Calculated properties

| crystal | symmetry | case | functional | remark | result |
|---|---|---|---|---|---|
| NiSiO3 (nickel metasilicate) | C2/c, monoclinic | (110) surface plane, terminated by O over Ni and O | r2SCAN+U | - | Ni magnetic moment (topmost sites, within atomic spheres) 1.65 Bohr magnetons |
| SiP2O7 | P63/m | Si vacancy | HSE06 | - | (-3/-4) defect level above the top of the valence band 4.41 eV; (-3/-4) defect level below the bottom of the conduction band 3.78 eV |
| ZnIn2SnSb4 | I-42m | (110) surface, ending in ZnSnSb2 over Sb, from the bulk band edges | r2SCAN+rVV10 | - | valence band maximum below the vacuum level 4.7 eV |
| MgSe4Y2 spinel | - | (111) surface plane, terminated by half a layer of Y over Mg, from the bulk band edges | HSE06 | - | E_vac − E_CBM 3.3 eV |
| CsErSe3Zn | Cmcm, orthorhombic | lithium atom occupying a zinc lattice site | HSE06 | further charges may be stable; 4f levels left out | (+1/-1) defect level above the top of the valence band 0.19 eV; (+1/-1) defect level below the bottom of the conduction band 2.85 eV |
| D022 niobium trialuminide | - | (101) surface plane, terminated by half a layer of Al over Al and Nb | r²SCAN | - | surface energy γ 2.1 J/m² |
| KCdSb | P4/nmm | Cd on Sb's site, in the growth that favours it most | r2SCAN+rVV10 with HSE06 band edges | - | formation energy ΔEf with the Fermi level at the center of the bandgap 1.29 eV |
| 2H-WS2 | P63/mmc | Ru on W's site | HSE06 | - | (+1/0) defect level above the top of the valence band 0.35 eV; (+1/0) defect level below the bottom of the conduction band 1.24 eV; (0/-1) defect level above the top of the valence band 1.41 eV; (0/-1) defect level below the bottom of the conduction band 0.18 eV |
| Cu6Hg3As4S12 | R3 | Li on Hg's site | r2SCAN with HSE06 band edges | - | (0/-1) defect level above the top of the valence band 0.04 eV; (0/-1) defect level below the bottom of the conduction band 1.21 eV |
| Cr0.75Mn0.25As | P6_3/mmc, hexagonal | randomly mixed alloy | r²SCAN | - | heat of mixing -0.6 meV atom⁻¹; regular-solution interaction parameter -0.006 eV per shared site; total spin moment per atom 1.62 μB/atom; ρ 6.17 g cm⁻³; relative volume of mixing ΔV_mix/V_Vegard 1.9 % |
| ordered ferroelectric HZO | - | Co_i diffusion, 3+ charge state | RPA+ on HSE06's orbitals | At the highest saddle the closed shell isn't the lowest electronic state; If the spin changes on the way, to 2 unpaired electrons, the barrier in r2SCAN in the smaller cell could be as low as 3.18 eV; If the spin changes on the way, to 4 unpaired electrons, the barrier in r2SCAN could be as low as 2.86 eV; If the spin changes on the way, to 4 unpaired electrons, the barrier in HSE06 could be as low as 2.88 eV; this method missed its lab check | Em along [1 0 0] 3.68 eV |
| monoclinic zirconia | P2_1/c, monoclinic | calcium atom occupying a zirconium lattice site neighboring a titanium atom occupying a zirconium lattice site | HSE06 | - | metastable (-1/-2) defect level above the top of the valence band 1.05 eV; metastable (-1/-2) defect level below the bottom of the conduction band 4.16 eV |